First-principles data

| Compound | System | Theory | Remark | φ (uncoated substrate) [eV] |
|---|---|---|---|---|
| bare Cu(111) | ordered monolayer of the thiol C7H8S (R-SH → RS* + ½ H2, R = benzyl), 5.21 molecules per nm², 2 per cell | optB88-vdW on rev-vdW-DF2 geometries | not checked against measurements; noisy by about 0.05 eV | 5.08 |